Simulation summary

- Sn4GeSi3 (space group Amm2): DFT (PBEsol) computed electronic band gap 0.0 eV
- Ti5Mo3C2N2 (space group C2): PET-MAD-S 1.6 (machine-learned potential) heat of formation -0.9 eV atom⁻¹
- Be3Zn3SeTe5 (space group P3m1): DFT (PBEsol) (remark: doubtful) one-third of the trace of the high-frequency dielectric tensor 7.929, direction-averaged n(0) 2.816
- In5C3N (space group P63mc): r2SCAN meta-GGA reflectivity at 589 nm 34.50 %, index of refraction at 589 nm 3.716, optical constant k at λ = 589 nm 0.675, index of refraction at 193 nm 1.911, optical constant k at λ = 193 nm 1.887
- Cu2MoCl6 (space group R3): r2SCAN+D3(BJ) net spin moment 0.2 μ_B/atom
- Ge4Si5C3 (space group Pm), under 8 GPa: r2SCAN meta-GGA maximum first-shell C–neighbour separation r_max 2.058 angstrom, relative volume change -6.527 %
- TiCo2Sn (space group P4/mmm), -0.5% biaxial strain parallel to (001): HSE06 hybrid DFT (remark: doubtful) computed electronic band gap 0.0 eV
- C10H24P2O4 (space group C2/m): HLE16 (remark: doubtful) electron band mass 3.78 m₀
- CsRbK4Br6 (space group C2/m): HSE06 hybrid DFT V/N 40 Å³ per atom
- U4B3C5 (space group Pmm2), ε = +3.6% along [100], all other strain components zero: HSE06 hybrid DFT computed electronic band gap 0.0 eV
- TiSSe, sheet, +1% uniaxial strain in its plane, at right angles to a shortest lattice vector: GFN1-xTB (tight binding) (remark: without LO-TO splitting) highest phonon wavenumber at q = 0 (without LO–TO splitting) 304 cm-1
- PdAuSn2 (space group P-3m1), under 2 GPa: HSE06 hybrid DFT density of electronic states g(E) within roughly 0.2 eV on either side of the Fermi level 0.256 states/eV per atom, ⟨vF⟩ 13.10 10⁵ m/s
- C5H5ClIN (space group P21/m): DFT-LDA computed direct band gap 2.060 eV
- PbCO3 (space group Pmmn): SCAN strong-absorption onset (α = 10 μm⁻¹) 4.286 eV, reflectivity at 589 nm 13.74 %, index of refraction at 589 nm 2.178, optical constant k at λ = 589 nm 0.000, index of refraction at 193 nm 2.337, optical constant k at λ = 193 nm 1.266; vs observed: PbCO3 (cerussite, Pnma): refractive index 2.08 (at 589 nm, single value)
- Mg8TiSi3Se16 (space group Pm): MACE-MPA-0+D3(BJ) (machine-learned potential) V/N 23 Å³ per atom
- FeAu (space group Pm-3m): EAM (force field) (remark: not the ground state) total energy with respect to the P4/mmm structure 8.52 meV per atom